MgGa2GeP4 [I-42m] by r2SCAN meta-GGA => shear modulus 45 GPa, Young's modulus 114 GPa
rhombohedral lanthanum bismuth aluminum oxide LaBiAl₂O₆ [R3], neutral oxygen vacancy, oxygen chemical potential at its upper limit by r2SCAN meta-GGA => formation energy 5.46 eV
La2PdGe [P21/m], (20-1) surface by r2SCAN meta-GGA => surface energy 0.88 J/m2
Li2CaSiS4 [I-42m] by HSE06 hybrid DFT => calculated band gap 3.71 eV
rhombohedral potassium calcium vanadium oxide KCa₆V₄O₁₇ [R3̄m] by r2SCAN+U (remark: the magnetic order is undecided) => largest atomic moment 0.89 μB, magnetisation 0.03 T, lead of parallel spins over the best other order 0.0 meV per magnetic atom
cubic sodium magnesium gallium sulfide NaMg₆GaS₈ [Fm3̄m] by the study of doping limits (r2SCAN, against HSE06's band edges) => p-type doping limit above the valence-band top 1.06 eV, n-type doping limit below the conduction-band bottom 0.78 eV, lower doping limit 0.78 eV
rhombohedral cobalt zinc germanide Co₃ZnGe₄ [R3̄m] by r2SCAN meta-GGA => shear modulus 48 GPa, Young's modulus 129 GPa
monoclinic BiC₈Hf₄Sc₆ [P2₁/m] by r2SCAN meta-GGA => magnetic moment 0.00 μB/atom
triclinic AsHf₂Rh₇Sb₆Ta₄ [P1], (13̄2) surface by r2SCAN meta-GGA (remark: may be polar) => surface energy 1.79 J/m2
tetragonal ordered Ba₂Ge₀.₅Si₀.₅ [P4/mmm], (101) surface by r2SCAN meta-GGA (remark: on (101), N next to Ba, H to Ba and Si) => barrier to splitting adsorbed NH3 in r2SCAN 0.56 eV, transition-state energy for splitting NH3 in r2SCAN -0.01 eV
monoclinic AsAuC₂Ta₃ [P2₁/m] by GGA-PBEsol => calculated band gap 0.00 eV
hexagonal lanthanum bromide, (213̄0) surface by r2SCAN+rVV10 => surface energy 0.25 J/m2
orthorhombic lithium strontium copper oxide LiSr₇Cu₁₆O₂₄ [Pmm2] by r2SCAN+U => volume 13.1 Å³/atom
hexagonal BiN₁₈Si₁₇Ti₃₆ [P6̄m2] by r2SCAN meta-GGA => formation energy -1.28 eV/atom
alpha-SnSe [Pnma] by rev-vdW-DF2 => formation energy -0.47 eV/atom [lab value: formation enthalpy = -0.471 eV/atom (298 K, hot-zone calorimetry)]
tetragonal AsSiTa [P4/nmm], interstitial hydrogen by DFT-LDA => binding energy of one added H atom -1.04 eV, volume that one added H atom takes up 3.4 Å³, change of the cell's net moment with one H atom added 0.00 μB